Formula; Symmetry; Case; Method; Result; experimental value
Ca5MgTe5S; Cm; -1.5% biaxial strain in the (100) plane; PBEsol; theoretical direct band gap 2.014 eV; -
RbCO; I4/mmm; -; HSE03; "theoretical direct band gap 3.312 eV; median of the energy distribution of optical transitions 10.22 eV"; -
Cd3AsCl3; Pm; -; HSE06; "theoretical direct band gap 1.548 eV; hole eff. mass (directional harmonic avg.) 0.321 m0"; -
InF3; R-3c; -; PBE0@PBE; theoretical direct band gap 7.209 eV; band gap = 8.2 eV